Computed values

the reaction CH3C(CH)C(CH2)(CH3)O* → CH3C(C)C(CH2)(CH3)O* + H* on Ru(0001) by harmonic transition-state theory on RPBE//rev-vdW-DF2 -> lg(k_fwd/s⁻¹) at 200 °C 12.9, lg(k_fwd/s⁻¹) at 300 °C 13.0, lg(k_fwd/s⁻¹) at 400 °C 13.1, log10 of the reverse rate constant in s⁻¹ at 300 °C, per site at unit coverages 7.5